When the reaction Al-O + H2S → Al-SH + H-O of one molecule with one Al-O bond in amorphous Al2O3 (lowest found in a search over such bonds) is calculated with PBE0-D3(BJ) on r2SCAN+rVV10 geometries (remark: barely checked against measurements; a learned potential made the glass; probably about 0.2 eV too low, to judge by coupled cluster on molecules; the search is unsure in glasses with a metal; the molecule may have easier ways to react; the attacked bond doesn't fully break; a higher saddle may lie on the way), the TS energy (relative to the isolated molecule and bare glass) is 0.56 eV. When perovskite-structured SrHfO3 ((001) thin film at a biaxial misfit strain of +2%, Pnma symmetry) is calculated with LDA (remark: not checked against measurements), the deformation energy vs. the unstressed lattice is 55.0 meV per formula unit and the average in-plane normal stress (positive in tension) is 6.8 GPa. When rock salt-type ZnO:Li,Ga (8.33% Li, 8.33% Ga, relative to all cations) (zero external stress, random alloy modelled by one Zn40Li4Ga4O48 SQS) is calculated with r2SCAN+rVV10 (remark: not checked against measurements), the lattice constant a is 4.235 Å. When atomic C adlayer on Si-terminated C54-TiSi2(111) (periodic surface cell of 1.36 square nanometres) is calculated with r2SCAN+rVV10//rev-vdW-DF2 (remark: not checked against measurements; lies above a mixture of thinner and denser layers in rev-vdW-DF2), the integral formation energy per adsorbate at 2.2 nm⁻², CH4(g)/H2(g) references is 1.79 eV. We ran LAK on r2SCAN geometries on a Zn atom (bonded to 4 O; to 5 O without the defect; 2.32 Å from the defect) at an O vacancy (charge +2; the missing O was bonded to 1 In and 3 Zn; nearest metals Zn at 2.0 Å, Zn at 2.0 Å, Zn at 2.3 Å, In at 2.4 Å and In at 3.3 Å) in amorphous oxide with a metal composition of In:Ga:Zn = 1:1:2 (remark: such values missed their lab check; a learned potential made the glass; includes a lasting rearrangement of the glass; the sign means little, as η is near 1) and found that its ⁶⁷Zn NMR quadrupolar coupling parameter C_Q is 16.4 MHz. When MnP-type NiSi with Mg substituted on Si sites at the (110) twin boundary (replacing Si at the most compressed boundary site, coverage of one solute atom per 0.68 nm²) is calculated with r2SCAN (remark: not checked against measurements), the E_seg relative to a substitutional site in bulk NiSi (negative if bound) is -0.41 eV. We ran r2SCAN+rVV10 on P21/c ZrO2 with 9.38% of the cations replaced by Mn, charge-balanced by O vacancies at 4.69% site concentration (zero external stress, random alloy modelled by one Zr29Mn3O61 SQS) (remark: not checked against measurements) and found that its ⟨ε∞⟩ is 4.82. We ran scalar-relativistic CCSD(T) on an isolated pair of neutral Y and Nb atoms (lowest electronic state found, relative to the separate atoms) (remark: not checked against measurements; less sure, as one determinant describes the pair poorly) and found that its interatomic potential energy U(r) at r = 1.8 Å is 2.099 eV and its interatomic potential energy U(r) at r = 2.2 Å is -1.812 eV. When O on B's site beside a vacancy of N in free-standing monolayer h-BN is calculated with rev-vdW-DF2 (remark: the same atoms are lower as another defect; the conduction band edge is a weakly bound state; such values missed their lab check), the (+/0) thermodynamic transition level below the conduction band edge is 4.72 eV and the (0/-) thermodynamic transition level below the conduction band edge is 0.33 eV. When a neutral Te atom interacting with a neutral I atom in vacuum (lowest potential curve found, separated-atom asymptote set to zero) is calculated with scalar-relativistic LDA (remark: not checked against measurements), the interatomic potential energy U(r) at r = 0.8 Å is 780.7 eV, the interatomic potential energy U(r) at r = 0.9 Å is 497.8 eV, the interatomic potential energy U(r) at r = 1 Å is 319.4 eV, the interatomic potential energy U(r) at r = 1.1 Å is 209.2 eV, the interatomic potential energy U(r) at r = 1.2 Å is 140.2 eV and the interatomic potential energy U(r) at r = 1.3 Å is 95.44 eV. We ran PBEsol ΔSCF on r2SCAN+rVV10 geometries on a C atom (in C4H12NSi; bonded to 3 H and C; one of 3 alike) of reacted SiH2(NHtBu)2 (split into C4H12NSi (on Hf and O) and C4H10N (on Hf)) on clean m-HfO2(-111) (surface concentration Γ = 0.76 nm⁻²) (remark: its lab check passed, but had no case like this; other products may be lower) and found that its carbon 1s ionisation energy referred to the adsorbate-free surface's vacuum level after calibration against a single measured line is 290.39 eV. When the reaction Ru(dmbd)(CO)3 → Ru(dmbd)(CO)2* + CO* (Ru(dmbd)(CO)3 = tricarbonyl(2,3-dimethylbutadiene)ruthenium) at a full inhibitor layer of bis(dimethylamino)dimethylsilane (bound by SiMe2(NMe2)2 → SiC6H17N2* + ½ H2; 1.9 per nm²), less one molecule per cell, on clean Ru(0001) (1.57 nm² supercell, gas pressure 10 Pa) is calculated with transition-state theory on rev-vdW-DF2//r2SCAN+rVV10 (remark: not checked against measurements; with estimated vibrations), the Arrhenius activation energy referenced to the adsorbed state at 250 °C is 0.25 eV, the log10 of the first-order rate constant for reaction of the adsorbed species, in s⁻¹, at 250 °C is 10.7, the log10 of the backward rate constant (s⁻¹) at 250 °C is 10.3 and the log10(r_fwd / s⁻¹) per site at 250 °C, reverse reaction neglected is 4.1.